Computed values

With r²SCAN, we obtain for a (101)-oriented surface of monoclinic Al2GaN3 (Cm, monoclinic) a surface energy σ of 2.23 J m-2.